Computed values

SiO2 on (001) silicon under 1.5% in-plane biaxial compression, Si atom (bonded to 1 O at 1.66 Å and 3 Si at 2.34 to 2.38 Å; 0.8 Å into the Si from the interface) in a stack
functional: PBEsol ΔSCF on HSE06 geometries
remark: atoms' shifts narrowly missed their lab check; one small model of the interface; the frozen core made Si's shifts 12% too large in test molecules
silicon 2p binding energy minus its average over the interior of the Si layer: 0.86 eV
Si 2p BE shift due to initial-state effects, relative to the average BE inside the Si: 0.57 eV
core-hole screening contribution to the Si 2p shift with respect to the average line inside the elemental silicon: 0.29 eV